First-principles data

BiInO3 (Pna21), +1.5% biaxial strain in the (100) plane
functional: PBEsol
median energy of optical transitions: 5.629 eV
E_strain: 1.932 meV per atom
average of the two in-plane principal stresses (tension taken as positive): 1.690 GPa